First-principles data

At the LDA level, a 4-layer-thick MoSe₂ nanosheet with an AbA BcB CaC AcA stacking pattern (site order: bottom to top, uppercase = anion) (remark: not checked against measurements) shows a mean electrostatic potential at layer 2's atoms minus layer 1's (from the bottom) of -53.6 mV, a mean electrostatic potential at layer 3's atoms minus layer 2's (from the bottom) of -67.5 mV and a mean electrostatic potential at layer 4's atoms minus layer 3's (from the bottom) of -16.1 mV.
According to HSE06 on r2SCAN+rVV10 geometries, a 5-layer stack of BN in Ab Ca Ac Ca Ab stacking (site order: bottom to top, uppercase = anion) (remark: not checked against measurements) has a mean electrostatic potential at layer 2's atoms minus layer 1's (from the bottom) of -88.9 mV, a mean electrostatic potential at layer 3's atoms minus layer 2's (from the bottom) of -0.6 mV, a mean electrostatic potential at layer 4's atoms minus layer 3's (from the bottom) of 0.6 mV and a mean electrostatic potential at layer 5's atoms minus layer 4's (from the bottom) of 88.9 mV.